Calculated properties

* Ca2N in R-3m, r2SCAN structure: LAK + Boltzmann transport with a constant mean free path (remark: the same calculation in r2SCAN missed its lab check; without dispersion, so weakly bound layers or chains may lie too far apart; so anisotropic that a polycrystal's value can lie far from the mean) ordinary weak-field Hall coefficient at 295 K (negative if electron-like) (field along a) -2.37 ×10⁻¹⁰ m³/C, ordinary weak-field Hall coefficient at 295 K (negative if electron-like) (field along c) -4.45 ×10⁻¹⁰ m³/C, ordinary weak-field Hall coefficient at 295 K (negative if electron-like) (averaged over directions) -3.06 ×10⁻¹⁰ m³/C
* monoclinic HfO2, Cd_Hf defect, total magnetic moment 1 μB for q = -1 and 0 μB for q = -2: r2SCAN meta-GGA (remark: one charge is never the lowest (negative U)) mass-weighted displacement ΔQ between the charge states (-1/-2) 2.45 amu^½ Å, largest displacement of an atom between the charge states (-1/-2) 0.18 Å
* the gas-phase dissociation TiCp(OMe) → Ti(OMe) + Cp: r2SCAN-D4//ωB97X-D3(BJ) (remark: not checked against measurements; a ground state's spin is unsure) bond dissociation energy at 0 K 4.46 eV
* Mo at an Ti site in a-TiB2, arithmetic mean over sites: r2SCAN meta-GGA (remark: not checked against measurements; a learned potential made the glass) substitution energy (against bulk Mo and bulk Ti) 1.08 eV
* Si(001)-(2×1):H, reaction Si3H8(g) + H* → SiH3* + Si2H6(g) (exchange with a surface group; the molecule's Si atom gives one of its own H atoms to the leaving group, and takes the surface's) at a surface Si atom, surface supercell of 2.36 nm²: RPBE//r2SCAN+rVV10 (remark: not checked against measurements) activation barrier (from the adsorbed state) 1.57 eV, transition-state energy (relative to the separated reactants) 2.01 eV, reverse barrier (from the adsorbed products) 1.83 eV, overall barrier (largest rise from any state to a later one, desorption included) 2.01 eV
* clean TiN(100), reaction [C4H12NSi]* + Mo(NtBu)2(NMe2)2 → NMe2* + [C4H12NSi]Mo(NtBu)2(NMe2)* (Mo(NtBu)2(NMe2)2 = bis(tert-butylimido)bis(dimethylamido)molybdenum) at a full inhibitor layer of bis(dimethylamino)dimethylsilane (bound by SiMe2(NMe2)2 → SiC4H12N* + C2H6N*; 1.1 per nm²), supercell area of 1.78 nm²: rev-vdW-DF2//r2SCAN+rVV10 (remark: not checked against measurements; its electronic state is in doubt) transition-state energy (relative to the separated reactants) 2.20 eV, activation barrier (from the adsorbed state) 2.91 eV
* O_i in a-In-Ga-Zn-O (In:Ga:Zn = 2:1:3), at a site where it rests at charge 0 as a peroxide ion, with O bonded to Zn at 2.14 Å, In at 2.27 Å, In at 2.34 Å, and O bonded to Zn at 2.06 Å, Zn at 2.07 Å, Ga at 2.23 Å, Fermi level at the conduction band minimum, against ½O2: HSE06 (relaxed in HSE06) (remark: a learned potential made the glass; not checked against measurements, and a related check on crystals missed; one site in one model; includes a lasting rearrangement of the glass) formation energy (charge -2) -0.36 eV
* Ru(0001) (clean surface), surface Ru atom (bonded to H and 9 Ru, and to 2 B of the adsorbate; level with the adsorbate-free surface's top heavy atom) beside reacted B2H6 (split into B2H5 (on Ru) and H (on Ru)), coverage 0.99 × 10¹⁴ cm⁻²: PBEsol ΔSCF on r2SCAN+rVV10 geometries (remark: its lab check passed, but had no case like this; other products may be lower) core-level Ru 3d5/2 binding energy (from the Fermi level, calibrated to one measured line) 279.83 eV, core-level Ru 3d5/2 binding-energy shift (relative to the substrate's own line) -0.16 eV
* transition state of the gas-phase protolysis NiCp2 + N2H4 → Ni(NH2NH)Cp + CpH, triplet PES: ωB97X-D3(BJ) Ni-C distance (breaking bond) 2.51 Å, Ni-C Mayer bond order (breaking bond) 0.52, H-N distance (breaking bond) 1.68 Å, H-N Mayer bond order (breaking bond) 0.17, Ni-N distance (forming bond) 1.91 Å, Ni-N Mayer bond order (forming bond) 0.80
* orthorhombic Si2Ti in Fddd, #70, decohesion between adjacent (011) planes, C54 crystal, b axis shortest and c longest, split between planes spaced 2.08 Å, leaving titanium and silicon outermost on each half: r2SCAN meta-GGA (remark: r2SCAN probably overstates the clean faces' magnetism) rigid separation energy (at a rigid opening of 0.15 Å) 0.142 J/m², rigid separation energy (at a rigid opening of 0.3 Å) 0.483 J/m², rigid separation energy (at a rigid opening of 0.45 Å) 0.924 J/m², rigid separation energy (at a rigid opening of 0.54 Å) 1.205 J/m², rigid separation energy (at a rigid opening of 0.6 Å) 1.394 J/m², rigid separation energy (at a rigid opening of 0.8 Å) 1.995 J/m²
* cubic Nb in Im-3m, #229, (123)[-1-11] shear loading, all other σ_ij = 0: RPBE (remark: the same calculation in r2SCAN missed its lab check) ideal shear strength (first peak of the true stress) 6.05 GPa
* GaN in P63mc, threading mixed (a+c) dislocation, Burgers vector 1/3⟨11-23⟩, line along [0001], glide plane (1-100), lowest core structure found, dipole array with cores 17 Å apart: r2SCAN meta-GGA (remark: not checked against measurements) lowest change in an atom's Voronoi volume from the bulk (at the core) -7.8 %, highest change in an atom's Voronoi volume from the bulk (at the core) 15.9 %